r2SCAN+rVV10 gives AlN in the flat-layer P6_3/mmc-type hexagonal structure (planarity imposed), with Mg on 16.7% and Sn on 16.7% of cation sites (0 GPa, Al₃₂Mg₈Sn₈N₄₈ quasirandom supercell, single configuration) an ECN(N) of 4.4 and a mean bond length of nitrogen atoms of 1.996 Å.
r2SCAN meta-GGA gives R3m InGaZnO₄ with 11.1% of the Zn atoms replaced by As (1.4×10²¹ cm⁻³) (crystal with Ga and Zn in separate layers, ordered array of neutral dopants, lattice fixed at undoped r2SCAN, site symmetry 1, no SOC) (remark: not checked against measurements; another form is close in energy, and other methods may prefer it) a VBM shift upon doping, with host-core alignment of 0.004 eV, a remaining spectral weight at the top of the valence band of 54 %, an arsenic character of the valence band edge of 0.3 %, a ΔE_CBM (doped minus undoped, host cores aligned) of 0.271 eV, a conduction-band-edge spectral weight after doping of 73 % and an As share of the CB edge of 6.8 %.
r2SCAN+rVV10 gives the band of the bend of OH bonded to Si (mixed with the Si-O stretch of OH bonded to Si; the lower in wavenumber of 2 such; one mode per cell) at the reacting site after the step O-H* + SiMe3(OEt) → O-SiMe2(OEt)* + CH4 on α-cristobalite SiO₂(101) slab bearing 4.9 single silanols (≡Si-OH) per square nanometer of surface (cell area 1.6 nm²) (remark: the product may have lower forms) a portion of the band attributable to the stated motion of 55 %.
RPBE gives zirconia (ZrO₂) (Pca2₁, No. 29) (polar o-phase (b < c < a setting), (001)[010] shear, remaining stresses relaxed) (remark: the same calculation in r2SCAN missed its lab check; the crystal gives way abruptly) a τ_ideal (true shear stress, first peak) of 5.52 GPa.
rev-vdW-DF2//r2SCAN+rVV10 gives N-covered Mo(211) at a coverage of 1.0 N atoms/nm², starting from the clean surface (0.97 nm² surface cell) (remark: r2SCAN+rVV10 missed its lab check on level shifts; r2SCAN+rVV10's magnetism here may be an artefact) a WF of 4.45 eV and a change in work function from the unmodified surface of 0.09 eV.
r2SCAN meta-GGA predicts that an O atom (bonded to 1 In and 2 Zn; 3.88 Å from the defect) at an O vacancy holding two H (charge 0; as two H on metals; the missing O was bonded to 2 In and 1 Zn; nearest metals Zn at 2.0 Å, In at 2.1 Å, Zn at 2.9 Å, In at 3.1 Å and Zn at 3.4 Å) in In-Ga-Zn oxide (amorphous, 2:1:2 metal atomic ratio) (remark: not checked against measurements; a learned potential made the glass; includes a lasting rearrangement of the glass; with the core hole its sign may differ) has an initial-state O 1s binding energy relative to the average for oxygen in the defect-free film of -0.62 eV and an initial-state ΔBE(O 1s) vs. the same atom without the defect of -0.12 eV.
HSE06 on r2SCAN geometries predicts that an O atom (bonded to 2 Ga and 1 Zn; 2.54 Å from the defect) at an O vacancy holding one H (charge -1; as H on metal; the missing O was bonded to 2 Ga and 1 Zn; nearest metals Ga at 1.6 Å, Ga at 1.6 Å, Zn at 2.3 Å, Ga at 2.9 Å and Ga at 3.1 Å) in amorphous Ga-Zn oxide (Ga:Zn = 5:1) (remark: such values missed their lab check; a learned potential made the glass; metals trap two of the electrons) has a ¹⁷O quadrupole coupling constant (C_Q) of 5.00 MHz.
PBEsol on HSE06 geometries gives a Te-vacancy complex (TeSi–VSi) in diamond cubic silicon (charge 0, spin 1, about C3v symmetry, nucleus: Si with 4 Si at 2.35 to 2.37 Å, 2.37 Å from the atom with the most spin, mean of 6 alike) (remark: the ground state is unsure; the isotropic part lacks core polarization) a ²⁹Si isotropic hf coupling (Axx + Ayy + Azz)/3 of -8.36 MHz and a silicon-29 dipolar hyperfine coupling constant (A∥ − A_iso)/2 of -2.27 MHz.
rev-vdW-DF2 predicts that the reaction H2* → 2 H* on Ru(10-15) precovered with 1.2 cymene per nm² (1.69 nm² cell, cymene: p-cymene) (remark: not checked against measurements; an adsorbed state may be short-lived; it may split as it lands) has a reaction energy at infinite separation of the adsorbed species of -1.09 eV.
rev-vdW-DF2//r2SCAN+rVV10 gives the reaction 1/2 O2(g) → O(surface) on initially unpassivated cubic TaN(100) with oxygen adsorbed to an areal density of 7.8 atoms/nm² (0.77 nm² surface cell) (remark: not checked against measurements; a rebuilt layer, which a real surface needn't reach; r2SCAN+rVV10's magnetism here may be an artefact; the starting surface has a lower form) an average reaction energy from zero to this coverage of -4.13 eV and an average reaction energy from 5.2 per nm² to this coverage of -4.45 eV.
PBEsol on HSE06 geometries gives Nb at the Hf position next to Sr at the Hf position (NbHf–SrHf) in monoclinic hafnium oxide (charge 0, spin 1/2, about C1 symmetry, nucleus: Hf with 7 O at 2.02 to 2.46 Å, 2.03 Å from the atom with the most spin) (remark: this charge is never the stable one) an atomic spin population (Voronoi partitioning) of -0.010 electrons.
G0W0@ωB97X-D3(BJ)//ωB97X-D3(BJ) gives gaseous Ru(cod)(CO)2 (name: dicarbonyl(1,5-cyclooctadiene)ruthenium) (remark: not checked against measurements) a BE of occupied level 25 (levels counted from the highest, degeneracies grouped) of 22.3 eV, a BE of occupied level 26 (levels counted from the highest, degeneracies grouped) of 24.5 eV, a BE of occupied level 27 (levels counted from the highest, degeneracies grouped) of 26.2 eV and a BE of occupied level 28 (levels counted from the highest, degeneracies grouped) of 33.8 eV.
DFT (PBEsol) predicts that a single Au adatom on Re(0001) (remark: the same calculation in r2SCAN+rVV10 missed its lab check on barriers) has an Ed (hopping, easiest direction) of 0.235 eV.
transition-state theory on rev-vdW-DF2//r2SCAN+rVV10 gives the ligand transfer F* + SOCl2 → Cl* + SOFCl, which hands Cl to a top Al atom (originally bonded to 5 F) on 5-coordinate surface site on α-AlF₃(01-12) (1.92 nm² surface cell) (remark: r2SCAN+rVV10 missed its lab check on barriers; a higher saddle may lie on the way; a lower path may exist; the barrier may be largely the molecule's release from another site; the products lie above the transition state) a log10 of the rate per vacant site in s⁻¹ for barrier crossing from the gas phase, 1 Torr and 250 °C of -1.8, a log10 of the rate per vacant site in s⁻¹ for barrier crossing from the gas phase, 1 Torr and 350 °C of -1.4, a log10 of the surface reaction rate constant in s⁻¹ at 150 °C, from the adsorbed state of -3.8, a log10 of the surface reaction rate constant in s⁻¹ at 250 °C, from the adsorbed state of -0.5 and a log10 of the surface reaction rate constant in s⁻¹ at 350 °C, from the adsorbed state of 1.7.
rev-vdW-DF2 on r2SCAN+rVV10 geometries predicts that one O atom on free-standing graphene with a six-atom hole (one ring) whose 6 rim atoms each carry one F (remark: barely checked against measurements) has an energy required to remove the atom from its most stable site to the free-atom state of 3.00 eV, an adsorption energy vs ½ O₂ at the lowest-energy site of 0.07 eV and a lowest-energy-site energy relative to adsorption on the pristine layer of -0.82 eV.
ωB97M-V/SMD//B3LYP-D4 with no outer waters gives the aqueous conversion of [Cu(C6H5O3)(H2O)4]⁺ (octahedral, doublet, ligand bound by 1 carbonyl O and 1 phenolic O) to [Cu(C6H5O3)(H2O)2]⁺ (square planar, doublet, ligand bound by 1 carbonyl O and 1 phenolic O) (balanced by liquid water; ligand, in any protonation state: maltolate) (remark: not checked against measurements) a standard Gibbs free energy change at 25 °C of 1.8 kJ/mol.
r2SCAN+rVV10//rev-vdW-DF2 predicts that the reaction H2* → 2 H* on Al-terminated RuAl(100) precovered with 7.4 CH3 per nm² (1.07 nm² cell) (remark: the same calculation in rev-vdW-DF2 missed its lab check on clean surfaces' barriers) has a reverse barrier height, Eb,rev, from products at infinite separation on the surface of 1.94 eV, an apparent activation energy relative to the gas-phase reactant of 0.88 eV and a TS energy shift, covered minus clean surface, gas-referenced of 0.08 eV.
r2SCAN meta-GGA gives a Si dangling bond (backed by one Ge, one O and one Si) with B in place of the Si near the interface of SiO2 on Si0.5Ge0.5(001) strained to Si (0.7 Å into the Si0.5Ge0.5 from interface 2) (remark: one site in one model; shallow levels aren't counted) a stable charge from the valence band maximum to the conduction band minimum of Si₀.₅Ge₀.₅ of 0.00 e.
HSE06 on r2SCAN geometries gives an O atom (bonded to 2 Ga and 2 Zn; to 2 Ga and 1 Zn without the defect; 3.39 Å from the defect) at an O vacancy holding one H (charge -1; as H on metal; the missing O was bonded to 2 Ga and 1 Zn; nearest metals Ga at 1.2 Å, Ga at 1.8 Å, Zn at 2.1 Å, Ga at 3.4 Å and Ga at 3.7 Å) in amorphous gallium zinc oxide with an atomic Ga:Zn ratio of 1:1 (remark: such values missed their lab check; a learned potential made the glass; metals trap two of the electrons) a ¹⁷O quadrupole coupling constant (C_Q) of 3.23 MHz.
LAK on r2SCAN geometries gives a Zn atom (bonded to 5 O; 3.76 Å from the defect) at an O vacancy with one H 3.4 Å away (charge -1; as H on metal; the missing O was bonded to 2 Ga and 2 Zn; the metals nearest to the vacant site are Zn at 1.3 Å, Zn at 1.6 Å, Ga at 2.3 Å, In at 2.8 Å and Ga at 3.2 Å) in amorphous phase of InGaZnO₄ (3 K/ps quench) (remark: such values missed their lab check; a learned potential made the glass; it may ionize in a larger cell; metals trap two of the electrons, and in HSE06 such forms are almost never as stable as charge +1) a ⁶⁷Zn quadrupole coupling C_Q (eQV_zz/h) of 13.0 MHz.
PBEsol ΔSCF on r2SCAN+rVV10 geometries gives a Si atom (in C4H13N2Si; bonded to H and 2 N, and to O of the surface) of the adsorbed product of the step O-H* + SiH(NMe2)3 → O-SiH(NMe2)2* + HNMe2 on (0001) face of wurtzite-structure ZnO after hydroxylation, carrying 5.6 OH bridges per nm² (areal coverage of 0.92 per square nanometer) (remark: its lab check passed, but had no case like this; the slab has an unscreened polarization field; the slab's own field lowers the top's lines by roughly 0.2 eV against the substrate's; the product may have lower forms) a binding energy Eb of the silicon 2p3/2 level with respect to the vacuum level of the surface without adsorbates (calibrated to one measured line) of 104.50 eV.
LAK on r2SCAN geometries predicts that an In atom (bonded to 5 O; to 6 O without the defect; 2.53 Å from the defect) at an O vacancy (charge +2; the missing O was bonded to 2 In and 2 Ga; nearest metals Ga at 2.2 Å, In at 2.4 Å, In at 2.5 Å, Ga at 3.0 Å and Ga at 3.3 Å) in In-Ga-Zn oxide (amorphous, 2:3:1 metal atomic ratio) (remark: such values missed their lab check, which had only other elements; a learned potential made the glass) has a quadrupole coupling constant C_Q of ¹¹⁵In of 310 MHz.
HISS predicts that B on Si's site with added H near the interface of pseudomorphic Si0.75Ge0.25 on Si(001) (distance from interface 1 into the Si: 7.5 Å) (remark: one site in one model; not checked against measurements) has an energy released on binding a free H atom when EF lies at the top of the Si₀.₇₅Ge₀.₂₅ valence band of 2.27 eV, an energy cost of removing the bound H as a free atom with EF at mid-gap of Si₀.₇₅Ge₀.₂₅ of 1.69 eV and a H binding energy relative to the gas-phase atom (positive when bound, electron chemical potential at the Si₀.₇₅Ge₀.₂₅ CBM) of 1.10 eV.
PBEsol on HSE06 geometries predicts that As on Ge's site next to As on Ge's site in rutile GeO2 (P42/mnm) (charge +1, spin 1/2, about C2v symmetry, nucleus: Ge with 6 O at 1.85 to 1.92 Å, 2.87 Å from the atom with the most spin) (remark: this charge is never the stable one; the isotropic part lacks core polarization) has an isotropic ⁷³Ge hyperfine constant of -31.4 MHz and a b(⁷³Ge) (hyperfine tensor with A∥ = a + 2b) of -0.07 MHz.